Calculated properties

formula; space group; method; remark; net magnetic moment [μB per atom]
Sn4S5; I4/m; HSE06+D3; -; 0.0
triclinic potassium metathiosilicate; P1̄, No. 2; HSE06; -; 0.0
tetragonal TiTaC₂; P4/mmm, No. 123; r2SCAN; -; 0.0
Ta2PdSe6; C2/m; r2SCAN+rVV10; -; 0.0
triclinic Zr₁₅N₁₆; P1̄, No. 2; r2SCAN; -; 0.0
tetragonal ZrCu₂Zn₉; I4₁/amd, No. 141; r2SCAN; -; 0.0
Hg2ZnS3; Cmc21; r2SCAN+rVV10; -; 0.0
triclinic KLiS₂O₇; P1̄, No. 2; r2SCAN; -; 0.0
cubic Sr₁₆Co₇ScNb₈O₄₈; Fm3̄m, No. 225; HSE06; -; 0.0
orthorhombic AgZn₂BO₄; Pmn2₁, No. 31; HSE06; -; 0.0
ErBiO3; R3c; r2SCAN; 4f moments left out; 0.0
monoclinic Ba₁₅CaO₄F₂₄; Cm, No. 8; r2SCAN; -; 0.0
Nb6FeAl; Pm-3; r2SCAN; -; 0.0
BaMgSi; Pnma; r2SCAN+rVV10; -; 0.0
triclinic Cu₁₆In₈Al₇AsSe₁₆S₁₆; P1, No. 1; r2SCANh; -; 0.0
triclinic Ca₁₂RuV₇O₃₂; P1, No. 1; PBE0; the magnetic order is undecided; 0.0
hexagonal RaPt₅; P6/mmm, No. 191; r2SCAN; -; 0.0
AcIr3Ga2; P6/mmm; r2SCAN; -; 0.0
CaAlF5; P21/c; r2SCAN; -; 0.0
La2Pt2O7; Fd-3m; r2SCAN; -; 0.0
NiRh3Cd2; R-3m; r2SCAN; -; 0.0
tetragonal Cs₄TlBr₆; P4/mnc, No. 128; r2SCAN+rVV10; the magnetic order is undecided; 0.0
Hf2Zr3N4; C2/m; r2SCAN+rVV10; -; 0.0
orthorhombic SmAgAs₂; Pnma, No. 62; r2SCAN; 4f moments left out; 0.0
MnV2O5; Cmcm; r2SCAN+U; -; 0.0
hexagonal Bi₂Ge₃O₉; P6₃/m, No. 176; r2SCAN; -; 0.0
hexagonal bismuth(III) phosphate; P3₁21, No. 152; r2SCAN+rVV10; -; 0.0
Sr4UN4; C2/m; r2SCAN+rVV10; -; 0.1
cubic Ni₃InN; Pm3̄m, No. 221; PBEsol; -; 0.0
Ca3Sc(BO3)3; R-3; r2SCAN; -; 0.0
orthorhombic Y₃GaO₆; Cmc2₁, No. 36; r2SCAN+rVV10; -; 0.0
Ta2Al2C; P-3m1; r2SCAN; -; 0.0